{"formula": "AgIn3", "sg": "P-6m2", "case": "(11-20)-oriented surface, 9.7 Å thick", "xc": "DFT (r2SCAN)", "remark": "doubtful", "electronic DOS in a window of about ±0.2 eV centered on the Fermi energy [states/eV per atom]": 0.297}
{"formula": "GeSi12C3", "sg": "P1", "case": "neutral Si vacancy (site 4 of 12), 32-site supercell", "xc": "DFT (r2SCAN)", "electronic DOS in a window of about ±0.4 eV centered on the Fermi energy [states/eV per atom]": 0.160}
{"formula": "Ta5B2P", "sg": "Fmmm", "case": "neutral Ta vacancy (9-fold site), 32-atom cell, from the pure elements", "xc": "TM", "remark": "doubtful: it includes the strain energy of another functional's geometry", "ΔE_f [eV]": 4.8}
{"formula": "IrCu", "sg": "P4/nmm", "case": "(110)-oriented surface, 7.7 Å thick", "xc": "DFT (r2SCAN)", "surface energy σ [J/m2]": 2.7}
{"formula": "AgAl", "sg": "P4/nmm", "case": "(100)-oriented surface, 8.6 Å thick", "xc": "hybrid DFT (HSE06)", "electronic DOS in a window of about ±0.2 eV centered on the Fermi energy [states/eV per atom]": 0.342}
{"formula": "TiBi2", "case": "(101)-cut slab, roughly 9 angstroms thick", "xc": "DFT (PBEsol)", "electronic DOS in a window of about ±0.2 eV centered on the Fermi energy [states/eV per atom]": 0.785}
{"formula": "ordered BaGa0.5Al0.5", "sg": "R3m", "case": "neutral Ga vacancy, 28-atom cell, μ_i = μ_i(pure element)", "xc": "DFT (PBEsol)", "ΔE_f [eV]": 2.1}
{"formula": "ilmenite NiTiO3", "sg": "R-3", "case": "(11-20) surface, 10.0 Å film", "xc": "DFT (r2SCAN)", "remark": "not the ground state", "maximum site-projected spin moment [μB]": 1.665}
{"formula": "TaCrP", "sg": "P-62m", "xc": "optB88-vdW", "total magnetic moment per atom [μB/atom]": 0.1}
{"formula": "ZrTa5Mo6", "sg": "C2/m", "case": "neutral antisite Ta on the Mo sublattice (14-fold site), 24-site supercell", "xc": "DFT (r2SCAN)", "remark": "doubtful: the result may have an error that comes from the set-up or the analysis", "avg. 1NN radial relaxation around the defect (+ outward, − inward) [Å]": 0.011}
{"formula": "La5As4S", "sg": "I4/mmm", "xc": "vdW-DF-cx", "calculated bandgap [eV]": 0.0}
{"formula": "SrNiGe3", "sg": "I4mm", "case": "neutral Ge vacancy (6-fold site), 25-site supercell", "xc": "DFT (r2SCAN)", "electronic DOS in a window of about ±0.4 eV centered on the Fermi energy [states/eV per atom]": 0.373}
{"formula": "FePdNi6", "sg": "P-6m2", "case": "Co on the Ni site (site 1 of 2), 1 of 18 replaced", "xc": "r2SCAN+rVV10", "electronic DOS in a window of about ±0.4 eV centered on the Fermi energy [states/eV per atom]": 0.977, "spin polarisation in the vicinity of the Fermi level [%]": -69.99, "net spin magnetic moment per cell [μB]": 24.61, "maximum site-projected spin moment [μB]": 3.236}
{"formula": "AuAlS2", "sg": "P2/c", "case": "(110)-oriented surface, 12.6 Å thick", "xc": "DFT (r2SCAN)", "E_vac − E_CBM [eV]": 4.9}
{"formula": "NaHgPS4", "sg": "I-4", "case": "(100) surface, 12.7 Å film", "xc": "HISS", "remark": "doubtful: it includes the strain energy of another functional's geometry", "surface energy σ [J/m2]": 0.1}
{"formula": "Rh5Cu", "sg": "P4/mmm", "case": "(110) surface, 7.6 Å film", "xc": "r2SCAN+rVV10+SOC", "E_vac − E_F [eV]": 5.1}
{"formula": "Ba5Mg", "sg": "C2/m", "case": "(100)-oriented surface, 6.8 Å thick", "xc": "MACE-MPA-0 (machine-learned potential)", "surface energy σ [J/m2]": 0.2}
{"formula": "ordered InTe0.5Se0.5", "sg": "P6_3mc", "xc": "MACE-MPA-0+D3(BJ) (machine-learned potential)", "volume per atom [Å³/atom]": 33}
{"formula": "BaOsFeO6", "sg": "P312", "case": "(11-20)-oriented surface, 10.2 Å thick", "xc": "DFT (r2SCAN)", "valence band maximum below the vacuum level [eV]": 5.3}
{"formula": "Ag2SiTe3", "sg": "P21/c", "case": "neutral Si vacancy, 24-atom cell", "xc": "DFT (PBEsol)", "calculated HOMO-LUMO energy gap ΔE_HL [eV]": 0.000}
{"formula": "LaSnSe", "sg": "P4/nmm", "case": "(100)-oriented surface, 12.5 Å thick", "xc": "DFT (LDA)", "remark": "doubtful: it includes the strain energy of another functional's geometry", "surface energy σ [J/m2]": 1.0}
{"formula": "Sc3HfCu2", "sg": "P4/mmm", "xc": "vdW-DF3-opt1", "electronic DOS in a window of about ±0.2 eV centered on the Fermi energy [states/eV per atom]": 0.934}
{"formula": "Zr3W3N4", "sg": "C2", "case": "(100)-oriented surface, 7.8 Å thick", "xc": "DFT (r2SCAN)", "surface energy σ [J/m2]": 2.0}
{"formula": "CdI2-type SnSe2", "case": "vanadium on the Sn site, 25% V doping", "xc": "DFT (LDA)", "net spin magnetic moment per cell [μB]": 0.983, "maximum site-projected spin moment [μB]": 0.944}
{"formula": "AlSiCN", "sg": "P3m1", "case": "(11-20) surface, 10.8 Å film", "xc": "HSEsol", "calculated lowest direct bandgap [eV]": 3.119}
{"formula": "Pt3Ag2", "sg": "P1", "case": "Pb on the Ag site (site 3 of 4), 1 of 12 replaced", "xc": "DFT (r2SCAN)", "a [Å]": 4.915, "lattice constant b [Å]": 4.915, "unit cell dimension c [Å]": 7.469, "mean distance between the dopant and its 12 nearest neighbours [Å]": 2.870, "relative change in mean atomic volume [%]": 1.247}
{"formula": "B2 PdCu", "case": "Cd on the Cu site, 1 of 16 replaced", "xc": "MS1", "remark": "doubtful: it includes the strain energy of another functional's geometry", "substitutional energy [eV]": -0.4}
{"formula": "double perovskite Ba2YMoO6", "case": "(110)-oriented surface, 8.8 Å thick", "xc": "DFT (PBEsol)", "surface energy σ [J/m2]": 1.3}
{"formula": "Nb2TiSe6", "case": "P substituting for Se (next to 1 Nb and 2 Ti) in a sheet, 1 in 18", "xc": "r2SCAN-L", "E_vac − E_F [eV]": 5.0}
{"formula": "HfCuZn", "sg": "P-6m2", "case": "neutral antisite Zn on the Cu sublattice, 36-site supercell", "xc": "DFT (PBEsol)", "electronic DOS in a window of about ±0.4 eV centered on the Fermi energy [states/eV per atom]": 0.659}
{"formula": "Ta5Si3", "sg": "Fmmm", "case": "Au on the Ta site (site 1 of 3), 1 of 20 replaced", "xc": "DFT (r2SCAN)", "substitutional energy [eV]": 2.6}
{"formula": "SiO2", "sg": "C2/m", "xc": "SCAN+rVV10", "remark": "doubtful: it includes the strain energy of another functional's geometry", "ΔH_f [eV atom⁻¹]": -3.1, "measured": "SiO2 (alpha quartz, P3121): formation enthalpy -910.94 kJ/mol, or -3.1471 eV/atom"}